Formula; Symmetry; Method; Remark; Enthalpy of mixing ΔH_mix from the P2/m end members Y3Sc3In2N8 and Y3Al3In2N8 [meV per atom]
Y3Sc2AlIn2N8; P2/m, monoclinic; DFT (LDA); doubtful: it includes the strain energy of another functional's geometry; 9.058